Computed values

At the HSEsol level, PdPtMgSi (space group F-43m) shows an elastic stiffness coefficient c<sub>44</sub> of 43.54 GPa, a Poisson's ratio (Hill) of 0.413, a longitudinal sound velocity v<sub>l</sub> (polycrystalline) of 4.559 km s⁻¹, a speed of sound (shear waves, polycrystal) of 1.758 km s⁻¹ and a Debye characteristic temperature from elastic data of 245.6 K.
At the PET-OMAD-S (machine-learned potential) level, Al<sub>4</sub>In<sub>3</sub>As<sub>7</sub> (space group R3m) shows an elastic stiffness coefficient c<sub>44</sub> of 25.05 GPa, a Poisson's ratio (Hill) of 0.293, an empirically estimated Vickers hardness of 4.396 GPa, a longitudinal sound velocity v<sub>l</sub> (polycrystalline) of 4.638 km s⁻¹, a speed of sound (shear waves, polycrystal) of 2.511 km s⁻¹ and a Debye characteristic temperature from elastic data of 285.0 K.
According to PET-MAD-S 1.6 (machine-learned potential), PtPdBr<sub>6</sub> (space group R-3) has an elastic stiffness coefficient c<sub>44</sub> of 14.55 GPa, a Poisson's ratio (Hill) of 0.322, a longitudinal sound velocity v<sub>l</sub> (polycrystalline) of 3.020 km s⁻¹, a speed of sound (shear waves, polycrystal) of 1.546 km s⁻¹ and a Debye characteristic temperature from elastic data of 175.2 K.
According to PET-MAD-S 1.6 (machine-learned potential), La<sub>2</sub>MgN<sub>2</sub> (space group I4/mmm) has an elastic stiffness coefficient c<sub>44</sub> of 64.76 GPa, a Poisson's ratio (Hill) of 0.246, a longitudinal sound velocity v<sub>l</sub> (polycrystalline) of 5.374 km s⁻¹, a speed of sound (shear waves, polycrystal) of 3.119 km s⁻¹ and a Debye characteristic temperature from elastic data of 386.1 K.